DFT results

VASP (PBEsol, Makov-Payne) gives Sn-doped HfO$_{2}$ (isolated dopant, Δμ(O) = −2 eV) a thermal ionisation energy of the first trapped electron of 0.444 eV, a photoionization energy of the first trapped electron of 1.40 eV, a correlation energy U of the defect center of -0.226 eV and a binding energy (BE) of 0.000 eV.